1. germanium, Mn at an interstitial site, in its lowest form at each charge: r²SCAN isotropic elastic dipole in charge state +2 with the Fermi level at the VBM (positive for lattice expansion) 7.3 eV
2. gas-phase ion-pair formation e⁻ + Si2H5(NiPr2) → SiH3SiH2NCH(CH3)2⁺ (rearranged) + iPr⁻ + e⁻, parent molecule: (diisopropylamino)disilane: ωB97M-V//ωB97X-D3(BJ) (remark: not checked against measurements) thermodynamic threshold (T = 0 K) 8.29 eV
3. the gas-phase dissociation Sn(OAc)⁺ → Sn + OAc⁺ (rearranged): ωB97M-V//ωB97X-D3(BJ) (remark: not checked against measurements; an atom's spin-orbit lowering may be too small) D(0 K) 5.16 eV
4. Si–Ge bond cleavage in Si(GeH3)2F-GeH3 (a cluster model of SiGe) by F⁻ in aqueous solution, 3 further explicit waters, etchant at 1 mol/L, associative path: ωB97M-V/C-PCM//B3LYP-D4 (remark: this method missed its lab check; no saddle was found, so a constrained structure stands in for it; in ωB97M-V/SMD it lies below a neighboring minimum, so is no barrier from that side) ΔG of TS1 for Si-F bond formation at 25 °C with respect to the separate reactants 40.8 kJ mol⁻¹, ΔG(TS3, Si–O formation) vs. separated reactants at 25 °C 38.7 kJ mol⁻¹
5. the gas-phase ion-pair formation e⁻ + MoCpF → MoF⁺ + Cp⁻ + e⁻: PBE0-D3(BJ)//ωB97X-D3(BJ) (remark: not checked against measurements) thermodynamic threshold (T = 0 K) 10.23 eV
6. stack of two identically oriented MoSe2 monolayers gliding from the AbA BcB to the AbA CaC arrangement, under a vertical pressure of 0.5 GPa, sites lettered from the bottom, anions in capitals: LDA (remark: not checked against measurements) shear domain wall energy (Frenkel-Kontorova model) 1.146 eV/nm, tensile domain wall energy (Frenkel-Kontorova model) 1.822 eV/nm, tensile DW width (FK model) 5.03 nm
7. hydroxylated m-ZrO2(-111) with 4.5 bridging OH/nm², MoO2Cl2 adsorbed on a full inhibitor layer of trimethoxy(propyl)silane (bound by Si(nPr)(OMe)3 + H* → SiC5H13O2* + CH4O; 2.3 per nm²), 1.33 nm² cell, gas at 10 Pa: transition-state theory on optB88-vdW//r2SCAN+rVV10 (remark: not checked against measurements; with estimated vibrations) log10 of the equilibrium fractional coverage of the molecular (non-dissociated) precursor state at 400 °C, ignoring its reactions -10.5
8. a-In-Ga-O (cation ratio In:Ga = 3:1), In atom (bonded to 4 O and 1 H; to 4 O without the defect; 1.96 Å from the defect) at interstitial H (charge -1; as H on metal; nearest metals In at 1.9 Å, In at 2.0 Å, In at 3.2 Å, In at 3.4 Å and In at 3.5 Å): r²SCAN (remark: not checked against measurements; a learned potential made the glass; usually not the lowest form at this charge; without the cell's charged background, about 0.2 eV higher per unit of positive charge; with the core hole its sign may differ) initial-state ΔBE(In 1s) vs. the In mean in the defect-free film 0.14 eV, initial-state ΔBE(In 1s) vs. the same atom without the defect -0.41 eV
9. the gas-phase reaction Ga(OMe) → Ga + OMe: a collision-limit estimate on PBE0-D3(BJ) (remark: not checked against measurements) log₁₀ of the upper-bound high-pressure-limit rate coefficient in s⁻¹ at 200 °C -26.0, log₁₀ of the upper-bound high-pressure-limit rate coefficient in s⁻¹ at 300 °C -18.6, log₁₀ of the upper-bound high-pressure-limit rate coefficient in s⁻¹ at 400 °C -13.5
10. dissociation of adsorbed Nb(CH3)Cl into Nb(CH3)* and Cl* on Si-terminated NbSi2(10-12): RPBE//rev-vdW-DF2 transition-state energy relative to the adsorbed reactant 0.69 eV
11. amorphous SiO2 surface with an OH density of 4.1 nm⁻², reaction O-H* + HfCp(NMe2)3 → O-Hf(C5H5)(NMe2)2* + HNMe2 (HfCp(NMe2)3 = (cyclopentadienyl)tris(dimethylamido)hafnium) at a full inhibitor layer of butylphosphonic acid (bound by BuPO3H2 + OH* → PC4H10O3* + H2O; 3.4 per nm²), 1.45 nm² cell, gas at 10 Pa: transition-state theory on HSE06-D3(BJ)//r2SCAN+rVV10 (remark: not checked against measurements; from a constrained structure, not a true saddle; one patch of a glass that a learned potential made; the separated products may be too high; the slab has a lower form; the true top may be higher; with estimated vibrations) log10 of the net rate per site in s⁻¹ at 150 °C, ignoring competing reactions -29.4, log10 of the net rate per site in s⁻¹ at 250 °C, ignoring competing reactions -24.7, log10 of the net rate per site in s⁻¹ at 350 °C, ignoring competing reactions -21.6
12. loss of PH3 from SiCl2(PH3) to give SiCl2 in the gas phase: r2SCAN-D4//ωB97X-D3(BJ) (remark: not checked against measurements) BDE at 0 K 0.41 eV
13. zinc-blende SiGe (F-43m), vacancy of Si next to interstitial F, an ordered alloy, net spin 1 μB at charge 0 and 2 μB at charge -1: HSE (remark: the same atoms are lower as another defect; the spin is unsure; such energies were too low in their lab check) photon energy of vertical emission on electron capture at charge 0, if radiative 0.32 eV, vertical photoionisation energy for electron release from charge state -1 0.61 eV, vertical optical emission energy, defect to valence band, charge -1 before capture 0.48 eV, E_opt (vertical), hole photoionization to the valence band from charge 0 0.77 eV
14. Cl/Si(001)-(2×1) with ε∥ = −1.5%, reaction GeH4(g) + Cl* → H* + GeH3Cl(g) (exchange with a surface group; the two bonds swap partners) at a surface Si atom, 2.29 nm² cell: r2SCAN+rVV10 transition-state interatomic distance of the H–Si bond made in the reaction 1.59 angstrom, transition-state interatomic distance of the Ge–Cl bond made in the reaction 2.58 angstrom, d(H–Ge) at the TS (bond cleaved) 1.87 angstrom, d(Si–Cl) at the TS (bond cleaved) 2.42 angstrom, lower bound on the magnitude of the imaginary frequency at the transition state 300 1/cm
15. amorphous phase of In-Ga-Zn-O with 5:1:3 cation stoichiometry, O atom (bonded to 2 In and 1 Ga; 3.28 Å from the defect) at an O vacancy (charge 0; the missing O was bonded to 3 In and 1 Zn; nearest metals In at 1.7 Å, In at 1.9 Å, Zn at 2.2 Å, In at 2.7 Å and In at 3.5 Å): r²SCAN (remark: not checked against measurements; a learned potential made the glass; with the core hole its sign may differ) initial-state ΔBE(O 1s) vs. the O mean in the defect-free film -0.18 eV, initial-state ΔBE(O 1s) vs. the same atom without the defect -0.01 eV
16. bcc Nb Σ13(510)[001] symmetric tilt GB: RPBE (remark: the same calculation in r2SCAN missed its lab check) GB energy 1.064 J m⁻²
17. substrate-free Hf0.5Zr0.5O2 film 8 cation layers thick, cut parallel to the (110) plane of the monoclinic P21/c crystal, Hf and Zr in alternate planes, in-plane lattice relaxed, with areas as cut, bare: r2SCAN+rVV10 (remark: not checked against measurements) mean Bader charge of the cations in cation layer 1, counted inward from the surface and averaged over the two faces 2.59 e, mean Bader charge of the cations in cation layer 2, counted inward from the surface and averaged over the two faces 2.64 e, mean Bader charge of the cations in cation layer 3, counted inward from the surface and averaged over the two faces 2.66 e, mean Bader charge of the cations in cation layer 4, counted inward from the surface and averaged over the two faces 2.66 e
18. gaseous SbMe2(NHMe), name: dimethyl(methylamido)antimony: PBE0-D3(BJ)//ωB97X-D3(BJ) (remark: not checked against measurements) VIE 8.14 eV, first adiabatic ionization energy 7.38 eV
19. Cl on Se's site beside Cl on Se's site in the same plane in free-standing monolayer 2H-WSe2: r2SCAN+rVV10 (remark: such values missed their lab check) trap level Et − Ev (+/2+) 0.18 eV, trap depth Ec − Et (+/2+) 1.52 eV, vacuum-referenced (+2/+1) charge transition level -5.16 eV, trap level Et − Ev (0/+) 0.91 eV, trap depth Ec − Et (0/+) 0.79 eV, vacuum-referenced (+1/0) charge transition level -4.44 eV
20. clean Ru(0001), ordered monolayer of the thiol C6H6S (R-SH → RS* + ½ H2, R = phenyl), 3.17 molecules per nm², 1 per cell: BEEF-vdW on rev-vdW-DF2 geometries (remark: not checked against measurements) SAM formation energy per molecule vs the unfunctionalized surface and gas-phase precursor (negative if exothermic) -1.67 eV, substrate workfunction (WF) before SAM deposition 5.23 eV
21. N–Co pair (neutral atoms, isolated), lowest electronic state found, relative to the separate atoms: scalar-relativistic MP2 (remark: not checked against measurements; less sure, as one determinant describes the pair poorly) interaction potential at an internuclear distance of 0.45 Å 547.8 eV
22. a-In-Ga-O (cation ratio In:Ga = 1:2), Ga atom (neighbours O at 1.79, 1.84 and 1.91 Å; nearest metal Ga at 2.85 Å; 1.88 Å from the defect) with the most spin in its sphere at an O vacancy (charge +1; the missing O was bonded to 2 Ga; nearest metals Ga at 1.7 Å, Ga at 1.9 Å, Ga at 2.6 Å, In at 3.3 Å and In at 3.6 Å): r²SCAN (remark: a learned potential made the glass; this form is never the stable one in HSE06) s-orbital spin population in the atom's PAW sphere 0.061 electrons, p spin population ρp inside the atom's PAW sphere 0.094 electrons, on-site d spin population (PAW sphere) 0.011 electrons
23. Si2H6 adsorbed on the PF3-precovered Si-terminated CoSi2(111) surface (1.8 PF3/nm²), 1.12 nm² cell: rev-vdW-DF2 net QTAIM charge on the adsorbate -0.02 e, work function shift upon adsorption -0.07 eV, harmonic ν_max of the adsorbate 2160 1/cm
24. wurtzite Al0.67Sc0.33N doped with 8.33% Y on the cation sites, stress-free, one quasi-random Al28Sc16Y4N48 cell: LDA clamped static relative permittivity perpendicular to the c axis 10.48, c-axis static dielectric constant, strain-clamped 14.86